PbSr2Na2O5 (C2/m); r²SCAN; volume per atom: 15.0 Å³ per atom
Pd5K2Se6 (P-3m1); r²SCAN; volume per atom: 22.4 Å³ per atom